Relaxed structures from a DFT study of the gas-phase protolysis CrO2Cl2 + N2H4 → CrO2(NH2NH)Cl + HCl

They can include metastable forms and fragments. Learned potentials proposed many of the starting structures.

The products' complex (2 Cl, 1 Cr, 4 H, 2 N and 2 O atoms, singlet), relaxed in ωB97X-D3(BJ):
11
pbc="F F F"
Cr -0.929 0.643 -0.751
Cl -0.372 0.33 3.086
Cl 0.054 2.489 -1.348
O -1.935 0.811 0.449
O -1.299 -0.259 -1.967
N 1.361 -1.079 -0.706
H 1.104 -1.23 -1.673
H 1.938 -1.758 -0.229
N 0.546 -0.32 -0.008
H -1.219 0.681 2.157
H 0.751 -0.308 0.991

A free molecule (1 Cl, 1 Cr, 3 H, 2 N and 2 O atoms, singlet), relaxed in ωB97X-D3(BJ):
9
pbc="F F F"
Cr 0.238 -0.213 0.889
Cl -0.832 -2.155 0.799
N 0.61 0.99 -0.548
H 0.059 1.839 -0.44
N -0.194 -0.019 -1.045
H -1.174 0.152 -1.25
H 0.26 -0.649 -1.696
O -0.602 0.646 1.866
O 1.634 -0.59 1.424
